First-principles data

Task: estimate the HSE06+D3 result for boron arsenide (space group R3m).
Answer: formation energy per atom -0.13 eV/atom

Task: estimate the r2SCAN result for C₂InTaZr₂ (space group P6₃/mmc).
Answer: formation energy per atom -0.82 eV/atom

Q: What does PBEsol+DMFT at 600 K, paramagnetic give for FeN₂W (space group P6₃/mmc) (double counting: following, kelvin: 600)?
A: The DMFT gap in the paramagnetic phase is 1.4 eV, the largest long-lived local moment of the paramagnet along a single axis from dynamical mean-field theory is 3.72 μB and the largest instantaneous local magnetic moment along one axis from DMFT is 3.76 μB.

Q: What does r2SCAN give for a (001)-oriented surface of NiPb (space group P4/nmm)?
A: The non-dissociative H₂S adsorption energy with the r2SCAN functional is -0.12 eV.

Q: What does r2SCAN+rVV10 give for GdBi5MnGe5Te15 (space group Cm) (remark: the magnetic order is undecided)?
A: The highest magnetic moment on any atom is 7.06 μB, the net magnetization is 0.17 T and the ferromagnetic stabilization energy relative to the lowest competing magnetic order is 0.0 meV per magnetic atom.

Q: What does r2SCAN give for a (010)-oriented surface of FeGa₃N₃O₉Zn₈ (space group P1)?
A: The non-dissociative H₂O adsorption energy with the r2SCAN functional is -1.20 eV.

Q: What does r2SCAN+rVV10 give for GeMg₂Te₄ (space group I4̄)?
A: The formation energy per atom is -0.56 eV/atom.

Q: What does HSEsol give for SmZnAsO (space group R-3m)?
A: The V/N is 17.7 Å³ per atom.

Task: estimate the r2SCAN result for Ca6Au2Si9 (space group Fmmm).
Answer: calculated band gap E_g 0.00 eV

Q: What does r2SCAN+rVV10 give for AgF₄Li (space group C2/c)?
A: The total magnetic moment per atom is 0.00 μB/atom.

Q: What does r2SCAN give for a (112)-oriented surface of Mo₂RuTi₂ (space group I4/mmm)?
A: The work function Φ is 4.11 eV.

Q: What does a learned potential, on a structure that the potential relaxed and DFT didn't give for C₂TaW (space group R3m)?
A: The V_MLIP (MLIP-relaxed geometry, not DFT-relaxed) is 10.73 Å³ per atom, the MLIP formation energy (MLIP-relaxed structure, no DFT relaxation) is -0.310 eV/atom and the energy relative to competing phases from a machine-learning potential, on a geometry optimized with the potential but not with DFT is 153 meV/atom.

Q: What does r2SCAN+rVV10 give for CsZr8Si8Sb4Te4 (space group Cmmm)?
A: The average surface energy of the equilibrium crystal shape is 0.65 J m⁻², the area fraction of the dominant facet family in the Wulff shape is 63 %, the degree of flatness of the equilibrium particle shape is 3.57, the elongation of the crystal's equilibrium form is 1.04, the particle sphericity from the Wulff construction is 0.71 and the ΔE_f (5 nm particle) is -0.673 eV/atom.

Task: estimate the r2SCAN result for Zr4Mo3C2N2 (space group I4/mmm).
Answer: V/N 13.6 Å³ per atom

Q: What does r2SCAN give for La7O7(O3)(O2)3 (space group Cm) (remark: the magnetic order is undecided)?
A: The highest magnetic moment on any atom is 0.28 μB, the net magnetization is 0.03 T and the ferromagnetic stabilization energy relative to the lowest competing magnetic order is 0.0 meV per magnetic atom.

Task: estimate the r2SCAN+rVV10 result for a (201̄)-oriented surface of S₂Sb₃Te₂ (space group C2/m).
Answer: work function Φ 4.24 eV

Q: What does r2SCAN+rVV10 give for a (110)-oriented surface of Cd₆In₃Li₃Se₈Te₄ (space group P4̄)?
A: The surface formation energy is 0.47 J m⁻².

Q: What does r2SCAN give for a (001)-oriented surface of CaIn₇Pt₂ (space group I4/mmm)?
A: The surface formation energy is 0.64 J m⁻².

Task: estimate the r2SCAN result for S₄Sc₂Sn (space group Cmcm).
Answer: total magnetic moment per atom 0.00 μB/atom

Q: What does r2SCAN+rVV10 give for As₃In₂LaSr (space group P6₃mc)?
A: The V/N is 28.7 Å³ per atom.

Task: estimate the r2SCAN+rVV10 result for Ca₂N₂OSn (space group P3̄m1).
Answer: shear modulus μ 98 GPa and Young's modulus (Y) 241 GPa

Task: estimate the r2SCAN result for Ge₈Hf₁₆MoO₆₄Zr₇ (space group P4̄2m).
Answer: formation energy per atom -3.22 eV/atom

Task: estimate the r2SCAN+rVV10 result for a (101̄0)-oriented surface of sulfur hexafluoride (space group P3̄m1).
Answer: surface formation energy 0.11 J m⁻²

Task: estimate the r2SCAN+rVV10 result for N₃Sr₅ (space group C2/m).
Answer: decomposition energy ΔE_d (compound minus competing phases) 51 meV/atom and DOS at E_F 0.24 per eV per atom